Simulation summary

Formula  Space group  Theory  ΔE<sub>f</sub> [eV per atom]  experiment
Cd<sub>5</sub>S<sub>3</sub>SeTe  R3m  GGA-PBEsol  -0.53  -
B2 CoSi  -  GGA-PBEsol  -0.53  CoSi (P213): formation enthalpy = -100.4 kJ/mol (298 K)
Ba3Bi2O6  I4/mmm  MACE-MPA-0 (machine-learned potential)  -2.14  -
TaReSe4  P2/m, monoclinic  rev-vdW-DF2  -0.45  -